DFT results

## Sc$_{3}$Se$_{4}$ (#65)
r²SCAN results
bulk modulus B: 66 GPa

## YSc$_{2}$Fe$_{4}$Ni$_{2}$Si$_{6}$ (#139)
r²SCAN results
bulk modulus B: 139 GPa

## Ni2CdPb (Fm-3m)
r2SCAN+rVV10 results
bulk modulus B: 120 GPa

## TiMoN$_{2}$ (#194)
r²SCAN results
bulk modulus B: 328 GPa

## CuV8O20 (P-1)
r²SCAN results
bulk modulus B: 81 GPa

## MgMn$_{7}$H$_{6}$ (#225)
r²SCAN results
bulk modulus B: 95 GPa

## ZrIrB2 (Pnma)
r²SCAN results
bulk modulus B: 250 GPa

## ScRuSi (P-62m)
r²SCAN results
bulk modulus B: 170 GPa